## Ti4CN3 in C2/m, monoclinic, +1% biaxial strain in the (010) plane
MACE-MPA-0 (machine-learned potential) results
volume: 9.8 Å³ per atom

## rock-salt potassium chloride
revPBE results
calculated band gap: 5.13 eV
lab value: band gap 8.4 eV (rocksalt)

## HfPbSi3O9 in P-6c2, hexagonal
DFT (LDA) results
calculated smallest direct gap: 3.686 eV

## CaBa2TeO6 in Fm-3m, cubic
DFT (PBEsol) results
remark: doubtful
hole mass (harmonic mean over directions): 1.443 m_e

## AlGaIn2O6 in P-6m2, hexagonal
DFT (LDA) results
energy of formation: -2.32 eV per atom

## VMoSe4, 2D form
DFT (PBEsol) results
density of states within about 0.2 eV of the Fermi level: 0.638 states/eV per atom

## ordered W0.75Mo0.25Si2 in C2/m, monoclinic, -1.5% biaxial strain in the (001) plane
DFT (PBEsol) results
volume: 13.0 Å³ per atom

## Hg3S2Se in P3m1
DFT (PBEsol) results
remark: doubtful
mean distance to the nearest neighbour: 2.564 Å
lattice constant c: 10.37 Å